{"formula": "WF₆ + SiH₄ → W(SiH₃)F₅ + HF (silylation, gas phase)", "xc": "r2SCAN-D4//ωB97X-D3(BJ)", "remark": "not checked against measurements", "enthalpy change of the reaction at 298 K [kJ mol⁻¹]": 179.7}
{"formula": "the gas-phase protolysis Ni(tmeda)Cl2 + CH3OH → Ni(tmeda)(CH3O)Cl + HCl", "case": "tmeda: tetramethylethylenediamine", "xc": "PW6B95-D3(BJ)//ωB97X-D3(BJ)", "remark": "the same calculation in ωB97M-V missed its lab check on transition metals' reaction enthalpies", "enthalpy change of the reaction at 298 K [kJ mol⁻¹]": 103.4}
{"formula": "the gas-phase reaction Si(OH)(OtBu)3 + NH3 → Si(NH2)(OH)(OtBu)2 + tBuOH", "xc": "ωB97M-V//PBE0-D3(BJ)", "remark": "not checked against measurements", "reaction enthalpy ΔHr at T = 298 K [kJ mol⁻¹]": 55.7, "G(products) − G(reactants) at 298 K and 1 bar [kJ mol⁻¹]": 44, "G(products) − G(reactants) at 500 K and 1 bar [kJ mol⁻¹]": 33, "G(products) − G(reactants) at 700 K and 1 bar [kJ mol⁻¹]": 22}
{"formula": "ligand redistribution IrCl₃(g) + Si₂H₆(g) → IrHCl₂(g) + SiH₃SiH₂Cl(g)", "xc": "r2SCAN-D4//ωB97X-D3(BJ)", "remark": "not checked against measurements; strong spin-orbit coupling is left out", "enthalpy change of the reaction at 298 K [kJ mol⁻¹]": -101.5}
{"formula": "the gas-phase reaction Al(EtCp)Cl2 → Al(cyclo[C(CH2)CHCHCHCH])Cl2 + CH3", "xc": "RPBE//PBE0-D3(BJ)", "remark": "not checked against measurements", "reaction enthalpy ΔrH at T = 298 K [kJ mol⁻¹]": 271.3}
{"formula": "the gas-phase reaction WOBr4 + NH3 → WOBr3(NH2) + HBr", "xc": "CCSD(T)//PBE0-D3(BJ)", "remark": "not checked against measurements", "reaction enthalpy ΔHr at T = 298 K [kJ mol⁻¹]": 17.4}
{"formula": "the gas-phase abstraction TiBr4 + SiCl3 → TiBr3 + SiBrCl3", "xc": "PW6B95-D3(BJ)//ωB97X-D3(BJ)", "remark": "the same calculation in ωB97M-V missed its lab check on transition metals' reaction enthalpies", "enthalpy change of the reaction at 298 K [kJ mol⁻¹]": -80.5}
{"formula": "gas-phase reaction Sc(acac)3 → Sc(acac)2 + acac", "case": "acac: acetylacetonate", "xc": "r2SCAN-D4//PBE0-D3(BJ)", "remark": "not checked against measurements", "reaction enthalpy ΔrH at T = 298 K [kJ mol⁻¹]": 422.5}
{"formula": "gas-phase abstraction Ru(dmbd)(CO)3 + H → Ru(CH3C(CH2)C(CH2)CH2)(CO)3 + H2", "case": "dmbd: 2,3-dimethylbutadiene", "xc": "PBE0-D3(BJ)//ωB97X-D3(BJ)", "remark": "the same calculation in ωB97M-V missed its lab check on transition metals' reaction enthalpies", "enthalpy change of the reaction at 298 K [kJ mol⁻¹]": -39.5}
{"formula": "gas-phase reaction WO2Cl → WOCl + O", "xc": "ωB97M(2)//PBE0-D3(BJ)", "remark": "not checked against measurements", "reaction enthalpy ΔrH at T = 298 K [kJ mol⁻¹]": 693.8}
{"formula": "gas-phase reaction CH2C(OH)CHCO → CH2CCCO + H2O", "xc": "PBE0-D3(BJ)", "remark": "not checked against measurements", "reaction enthalpy ΔrH at T = 298 K [kJ mol⁻¹]": 142.2, "reaction entropy change, ΔSr, at 298 K and 1 bar [J/(mol K)]": 158}
{"formula": "gas-phase reaction PhMe → cyclo[CCHCHCHCHCH] + CH3", "xc": "CCSD(T)//PBE0-D3(BJ)", "remark": "not checked against measurements", "reaction enthalpy ΔrH at T = 298 K [kJ mol⁻¹]": 428.2}
{"formula": "the gas-phase protolysis Al(CH3)3 + N2H4 → Al(NH2NH)(CH3)2 + CH4", "xc": "ωB97M-V//ωB97X-D3(BJ)", "enthalpy change of the reaction at 298 K [kJ mol⁻¹]": -102.1, "reaction Gibbs energy ΔrG at 100 °C and 1 bar [kJ mol⁻¹]": -91.9, "reaction Gibbs energy ΔrG at 200 °C and 1 bar [kJ mol⁻¹]": -89.8, "reaction Gibbs energy ΔrG at 300 °C and 1 bar [kJ mol⁻¹]": -87.8, "reaction Gibbs energy ΔrG at 400 °C and 1 bar [kJ mol⁻¹]": -85.9}
{"formula": "vapor-phase reaction of SiCl(CH₃)₃ with SiH₃N(CH₃)₂ to form SiCl(CH₃)₂(N(CH₃)₂) and SiH₃CH₃", "xc": "ωB97M-V//ωB97X-D3(BJ)", "remark": "not checked against measurements", "enthalpy change of the reaction at 298 K [kJ mol⁻¹]": -16.0, "reaction Gibbs energy ΔrG at 100 °C and 1 bar [kJ mol⁻¹]": -11.6, "reaction Gibbs energy ΔrG at 200 °C and 1 bar [kJ mol⁻¹]": -9.9, "reaction Gibbs energy ΔrG at 300 °C and 1 bar [kJ mol⁻¹]": -8.2, "reaction Gibbs energy ΔrG at 400 °C and 1 bar [kJ mol⁻¹]": -6.4}
{"formula": "gas-phase reaction CF3CHCHC(CF3)O → CF2CCHC(CF3)O + HF", "xc": "ωB97M(2)//PBE0-D3(BJ)", "remark": "not checked against measurements", "reaction enthalpy ΔrH at T = 298 K [kJ mol⁻¹]": 194.9}
{"formula": "the gas-phase abstraction MoH2Cp2 + OH → MoHCp2 + H2O", "xc": "PBE0-D3(BJ)//ωB97X-D3(BJ)", "remark": "the same calculation in ωB97M-V missed its lab check on transition metals' reaction enthalpies", "enthalpy change of the reaction at 298 K [kJ mol⁻¹]": -206.7}
{"formula": "the gas-phase reaction Ru(chd)(CO)3 → Ru(chd)(CO)2 + CO", "case": "chd: 1,3-cyclohexadiene", "xc": "PBE0-D3(BJ)", "remark": "the same calculation in ωB97M-V missed its lab check", "reaction enthalpy ΔrH at T = 298 K [kJ mol⁻¹]": 177.7, "reaction entropy change, ΔSr, at 298 K and 1 bar [J/(mol K)]": 162}
{"formula": "the gas-phase protolysis Mo(CH2CHCH2)Cp(CO)2 + HCl → MoCpCl(CO)2 + CH3CHCH2", "xc": "PBE0-D3(BJ)//ωB97X-D3(BJ)", "remark": "the same calculation in ωB97M-V missed its lab check on transition metals' reaction enthalpies", "enthalpy change of the reaction at 298 K [kJ mol⁻¹]": 26.5}
{"formula": "gas-phase reaction GaH2(OiPr) → GaH + iPrOH", "xc": "ωB97M(2)//PBE0-D3(BJ)", "remark": "not checked against measurements", "reaction enthalpy ΔHr at T = 298 K [kJ mol⁻¹]": 134.2}
{"formula": "gas-phase reaction SiMe2Cl2 + H2O → SiMe2Cl(OH) + HCl", "xc": "r2SCAN-D4//PBE0-D3(BJ)", "reaction enthalpy ΔHr at T = 298 K [kJ mol⁻¹]": -5.0}
{"formula": "the gas-phase protolysis Rh(acac)(cod) + HCl → Rh(cod)Cl + Hacac", "case": "Hacac: acetylacetone (enol), acac: acetylacetonate, cod: 1,5-cyclooctadiene", "xc": "PBE0-D3(BJ)//ωB97X-D3(BJ)", "remark": "the same calculation in ωB97M-V missed its lab check on transition metals' reaction enthalpies", "enthalpy change of the reaction at 298 K [kJ mol⁻¹]": 38.5}
{"formula": "gas-phase reaction MoOI2 → MoI2 + O", "xc": "ωB97M(2)//PBE0-D3(BJ)", "remark": "not checked against measurements", "reaction enthalpy ΔrH at T = 298 K [kJ mol⁻¹]": 670.6}
{"formula": "gas-phase reaction AlMe2(NHtBu) → AlMe2(NH2) + Me2C=CH2", "xc": "CCSD(T)//PBE0-D3(BJ)", "remark": "not checked against measurements", "reaction enthalpy ΔHr at T = 298 K [kJ mol⁻¹]": 56.9}
{"formula": "gas-phase reaction Al(Me-amd)I2 → Al(CH3NC(CH3)NCH2)I2 + H", "case": "Me-amd: N,N'-dimethylacetamidinate", "xc": "optB88-vdW//PBE0-D3(BJ)", "remark": "not checked against measurements", "reaction enthalpy ΔrH at T = 298 K [kJ mol⁻¹]": 354.1}
{"formula": "the gas-phase reaction Si(OCH3)3(CH2CH2CH3) + B(OH)(OSiH3)2 → Si(OCH3)2(CH2CH2CH3)(OB(OSiH3)2) + CH3OH", "case": "second reactant: a molecular model of boron's hydroxyl; surface modeled: silica", "xc": "PBE0-D3(BJ)//ωB97X-D3(BJ)", "remark": "not checked against measurements", "enthalpy change of the reaction at 298 K [kJ mol⁻¹]": -10.4}
{"formula": "the gas-phase reaction GeCl3(OiPr) → GeCl3(OH) + propene", "xc": "r2SCAN-D4//PBE0-D3(BJ)", "remark": "not checked against measurements", "reaction enthalpy ΔHr at T = 298 K [kJ mol⁻¹]": 71.0}
{"formula": "gas-phase reaction Al(NMe2)3 + HF → AlF(NMe2)2 + HNMe2", "xc": "r2SCAN-D4//PBE0-D3(BJ)", "remark": "not checked against measurements", "reaction enthalpy ΔHr at T = 298 K [kJ mol⁻¹]": -104.0}
{"formula": "gas-phase reaction Zr(MeCp)2Me(OMe) + H2O → Zr(MeCp)2(OH)(OMe) + CH4", "xc": "ωB97M(2)//PBE0-D3(BJ)", "remark": "not checked against measurements", "reaction enthalpy ΔHr at T = 298 K [kJ mol⁻¹]": -145.8}
{"formula": "the gas-phase reaction MoOF4 + B(OH)(OSiH3)2 → Mo(OB(OSiH3)2)(OH)F4", "case": "second reactant: a molecular model of boron's hydroxyl; surface modeled: silica", "xc": "ωB97M-V//ωB97X-D3(BJ)", "remark": "not checked against measurements", "enthalpy change of the reaction at 298 K [kJ mol⁻¹]": 39.1, "reaction Gibbs energy ΔrG at 100 °C and 1 bar [kJ mol⁻¹]": 106.2, "reaction Gibbs energy ΔrG at 200 °C and 1 bar [kJ mol⁻¹]": 125.0, "reaction Gibbs energy ΔrG at 300 °C and 1 bar [kJ mol⁻¹]": 143.7, "reaction Gibbs energy ΔrG at 400 °C and 1 bar [kJ mol⁻¹]": 162.3}
{"formula": "the gas-phase reaction Al(CH3CH(CH2)CH3)3 → Al(CH3CH(CH2)CH3)2(CH3) + CH3CHCH2", "xc": "r2SCAN-D4//PBE0-D3(BJ)", "remark": "not checked against measurements", "reaction enthalpy ΔrH at T = 298 K [kJ mol⁻¹]": 80.3}
{"formula": "gas-phase reaction Si3H8 → SiH3SiSiH3 + H2", "xc": "CCSD(T)//PBE0-D3(BJ)", "remark": "not checked against measurements", "reaction enthalpy ΔrH at T = 298 K [kJ mol⁻¹]": 226.9}
{"formula": "abstraction reaction SiBr₄ + H → SiBr₃ + HBr in the gas phase", "xc": "CCSD(T)//ωB97X-D3(BJ)", "enthalpy change of the reaction at 298 K [kJ mol⁻¹]": 6.0}